DFT results

- W3VSe4Te4 (Pmm2): r²SCAN+rVV10 formation energy per atom -0.39 eV atom⁻¹